Simulation summary

non-crystalline ZrO₂, reaction Zr-O + H2S → Zr-SH + H-O of one molecule with one Zr-O bond, for cleavage of one 2.01 Å bond selected for a low transition-state energy, where the attacked Zr has 6 O neighbors and the departing O has 3 Zr neighbors, with angles of 99° and 151° to the bond at that O | PBE0-D3(BJ) on r²SCAN+rVV10 geometries (remark: a learned potential made the glass) | theoretical supercell bandgap at the Γ point prior to insertion of the molecule 5.81 eV | theoretical Γ–Γ gap of the periodic cell at the reactant-complex geometry 5.37 eV
amorphous Si:H at 10 at.% H concentration (cell composition H₁₂Si₁₀₈), reaction Si-Si + HCl → Si-Cl + H-Si of one molecule with one Si-Si bond, selected typical bond: 2.37 Å, target Si coordination: 4 Si, leaving Si coordination: 4 Si, angles to the bond at the leaving atom: 90°, 96°, 116° | r²SCAN+rVV10 (remark: a learned potential made the glass; the molecule splits at another bond first) | theoretical zone-center band gap of the reacted supercell 1.19 eV
non-crystalline La₂Si₂O₇, reaction Si-O + H2S → Si-SH + H-O of one molecule with one Si-O bond, one reaction site chosen for a low transition state: 1.65 Å bond, attacked Si 4-fold coordinated by O, leaving O linked to 1 Si and 2 La, making angles of 96° and 108° with the bond | r²SCAN+rVV10 (remark: a learned potential made the glass; the molecule falls apart with no barrier; the attacked bond doesn't fully break) | theoretical zone-center band gap of the reacted supercell 3.99 eV
BSG (Si₃₀B₈O₇₂, B:Si = 4:15), reaction B-O + HCl → B-Cl + H-O of one molecule with one B-O bond, at a representative 1.37 Å B–O bond, attacked B coordinated by 3 O, leaving O by 1 B and 1 Si, B–O–Si angle 131° | PBE0-D3(BJ) on r²SCAN+rVV10 geometries (remark: the glass is a bond-switching model) | theoretical supercell bandgap at the Γ point prior to insertion of the molecule 8.24 eV | theoretical Γ–Γ gap of the periodic cell at the reactant-complex geometry 8.01 eV | theoretical zone-center band gap of the reacted supercell 8.04 eV